Q: What does GGA-PBE give for the (11-20) surface of RhCo [R-3m] (6.6 Å film)?
A: The magnetic moment is 1.4 Bohr magnetons per atom.